DFT results

formula  space group  case  theory  E(ε) − E(0) [meV/atom]  mean biaxial stress (tension positive) [GPa]
SiGe4C3  I-42m, #121  +4.5% (100) biaxial strain  PET-MAD-S 1.6 (machine-learned potential)  41.29  9.885